Formula	Space group	System	Functional	Remark	Result
single gas-phase pair of neutral Ne and Cu atoms	-	lowest-lying state found, measured from the free-atom dissociation limit	scalar-relativistic CCSD(T)	not checked against measurements	pair interaction energy at an interatomic distance of 0.15 Å 9822.8 eV; pair interaction energy at an interatomic distance of 0.2 Å 5586.2 eV; pair interaction energy at an interatomic distance of 0.25 Å 3527.1 eV; pair interaction energy at an interatomic distance of 0.3 Å 2373.0 eV; pair interaction energy at an interatomic distance of 0.35 Å 1593.0 eV; pair interaction energy at an interatomic distance of 0.4 Å 1093.9 eV
the first transition state in the aqueous cleavage of the Mo-O bond of MoO2(OH)-OMoO2OH (a cluster model of MoO3) by H2PO4⁻	-	3 further explicit waters, etchant at 1 mol/L, a path on which the metal first binds the new group; at this point: Mo-O forms and H transfer	ωB97M-V/SMD//B3LYP-D4	-	Wiberg bond index (WBI) for the Mo-O bond to the departing group 0.77; IAO charge on the central Mo atom 1.91 e; q_IAO(leaving O) -0.82 e; forming-bond Mo–O Wiberg index 0.10
the reaction Al(CH3)I2* → Al(CH3)I* + I* on Al-terminated θ-CuAl2(001)	-	-	RPBE//rev-vdW-DF2	-	activation energy from the adsorbed reactant 0.22 eV; ETS relative to the gas-phase reactant -0.90 eV
indium gallium zinc oxide	R3m, rhombohedral	scandium-for-gallium substitution (Sc_Ga), ordered structure, neutral defects, concentration 1 × 10²⁰ cm⁻³, directionally averaged	PBEsol (partly with r2SCAN force constants) + T-matrix and Boltzmann transport	the same calculation in r2SCAN missed its lab check; the real, disordered material conducts heat much less well	lattice thermal conductivity (T = 300 K, boundary mean free path Λb = 20 nm) 5.36 W/(m·K); lattice thermal conductivity (T = 300 K, boundary mean free path Λb = 100 nm) 9.59 W/(m·K); lattice thermal conductivity (T = 300 K, boundary mean free path Λb = 1000 nm) 16.3 W/(m·K)
C replacing one S atom in an isolated Janus WSSe monolayer of 2H type	-	-	dielectric-dependent range-separated hybrid r2SCAN	a charge is only barely stable	most stable charge state for EF at midgap 0.00 e; highest thermodynamically stable charge state 1 e; most negative thermodynamically stable charge -1 e
bare Ir(111) slab	-	N atom (in C6H18N3Si; bonded to 2 C and Si, and to Ir of the surface; one of 2 alike) of reacted SiH(NMe2)3 (split into C6H18N3Si (on Ir) and H (on Ir)), 0.98 nm⁻² coverage	RPBE ΔSCF on r2SCAN+rVV10 geometries	not checked against measurements; other products may be lower	N 1s binding energy shift with respect to N bound to 2 C and one Si in gaseous tris(dimethylamino)silane after addition of the adsorbate-free substrate's work function 0.79 eV
coherently strained Cu on Zn(0001)	-	3 ML thick	r2SCAN+rVV10	-	work function 4.84 eV; shortest adlayer–Zn(substrate) interatomic distance, first adlayer 2.57 angstrom; Bader charge per atom in the first layer -0.04 e; unsigned Hirshfeld spin moment per atom in the outermost layer 0.00 Bohr magnetons; surface-layer d-band centre with respect to the Fermi level -2.48 eV
reaction Ru(EtCp)2* + O* → Ru(EtCp)* + cyclo[C(CH2CH3)(O)CHCHCHCH]* on Ru(0001)	-	-	r2SCAN+rVV10//rev-vdW-DF2	the same calculation in rev-vdW-DF2 missed its lab check; the path may rise further; only an estimate, as no saddle converged	transition-state energy relative to the separately adsorbed reactants 1.21 eV
unsupported 8-cation-layer (110) slab cleaved from ferroelectric o-HfO₂ (Pca21)	-	c as the polar axis, lateral cell dimensions optimized, areas of the unrelaxed slab, no adsorbates	HSE06 on r2SCAN+rVV10 geometries	not checked against measurements; the k-mesh can miss a band edge	average bulk-based EA of the two surfaces 0.82 eV
SiHI₂* → SiI₂* + H* step on the Si-terminated IrSi(011) slab (axes b < a < c)	-	-	r2SCAN+rVV10//rev-vdW-DF2	the same calculation in rev-vdW-DF2 missed its lab check	activation energy from the adsorbed reactant 0.51 eV
palladium	Fm3̄m, cubic	one nitrogen atom captured by a single vacancy, N in 5-fold Pd coordination	r²SCAN	run without spin, though r2SCAN would give the crystal moments	d_min(N-Pd) 1.94 angstrom; N distance to the closest unrelaxed Pd site (occupied sites only) 1.86 angstrom; shortest N–V_Pd distance 2.1 angstrom
amorphous SiO2 with 4.1 OH per nm²	-	bis(tert-butylimido)bis(dimethylamido)molybdenum adsorbed on a full inhibitor layer of trimethoxy(propyl)silane (bound by Si(nPr)(OMe)3 + H* → SiC5H13O2* + CH4O; 2.8 per nm²), less one molecule per cell,, 1.45 nm² cell	transition-state theory on ωB97M-V//r2SCAN+rVV10	not checked against measurements; one patch of a glass that a learned potential made; the slab has a lower form; with estimated vibrations	Arrhenius parameter Ea of molecular desorption at 250 °C 0.98 eV; log10 of the first-order rate constant for molecular desorption in s⁻¹ at 150 °C 8.1; log10 of the first-order rate constant for molecular desorption in s⁻¹ at 250 °C 10.3; log10 of the first-order rate constant for molecular desorption in s⁻¹ at 350 °C 11.8
freestanding 1T-SnSe₂ monolayer with one Cl adatom	-	-	HSE	not checked against measurements	binding energy of the free neutral atom to the sheet (positive if bound) 0.79 eV
Ti3P-type Nb₃Si	-	-	rev-vdW-DF2	not checked against measurements	Gibbs free energy of formation at 200 °C (harmonic approximation) -0.397 eV per atom; Gibbs free energy of formation at 300 °C (harmonic approximation) -0.392 eV per atom; Gibbs free energy of formation at 400 °C (harmonic approximation) -0.387 eV per atom
gas-phase dissociative electron attachment e⁻ + SiH2Et → SiHEt⁻ + H	-	-	ωB97M-V//ωB97X-D3(BJ)	not checked against measurements	thermochemical threshold at 0 K 2.08 eV
CH₃C(CH₃)OH* dissociation to CH₃C(CH₂)OH* + H* at the (110) surface of molybdenum	-	-	rev-vdW-DF2	-	length of the breaking C-H bond in the transition state 1.52 angstrom; abs(ν_imag) at the TS, rigid slab 905 1/cm; net Bader charge of the adsorbate at the transition state -0.57 e; change in forward activation energy on including zero-point energy -0.14 eV